Simulation summary

Formula & Theory & Remark & Result \\
\hline
Ba$_2$ZrO$_4$(110)/ZnSnAs$_2$(101) interface, lattice match 2 & r2SCAN+rVV10 & - & separation work 0.660 J/m2; smallest cross-interface atomic separation 1.94 Å; interface dipole potential step ΔV -0.767 eV \\
P-3m1 Ta2C(10-10) on R-3m CuInO2(01-12) & r2SCAN+rVV10 & this method failed a lab check: work of separation & separation work 3.56 J/m2 \\
RuP$_2$(101)/monoclinic Ga$_2$O$_3$(100) interface & r2SCAN+rVV10 & - & separation work 0.887 J/m2; smallest cross-interface atomic separation 1.84 Å; interface dipole potential step ΔV 0.917 eV \\
Na(110)/Ti$_2$InN(0001) interface & r2SCAN+rVV10 & - & separation work 1.45 J/m2; smallest cross-interface atomic separation 2.99 Å; contact potential difference Φ(Na) − Φ(Ti$_2$InN) -2.00 eV \\